When YSi<sub>2</sub>NbO<sub>8</sub> (I-4m2, tetragonal) is calculated with r2SCAN meta-GGA (remark: without LO-TO splitting), the highest optical phonon frequency at Γ is 1068 cm^-1.